{"formula": "FeCo6Ge", "sg": "P-6m2, No. 187", "case": "Co-site Ni (site 1 of 2), 1/18 substitution", "xc": "r2SCAN", "remark": "doubtful: the cells may differ in a second way, such as a distortion that only some of them made, so their differences needn't come from the stated change", "ΔE_sub [eV]": -0.30}
{"formula": "Zr3RuZn2", "sg": "P-3m1", "case": "Hg substituting for Zn, 1 in 12", "xc": "SOGGA11", "remark": "doubtful: it includes the strain energy of another functional's geometry", "ΔE_sub [eV]": 0.14}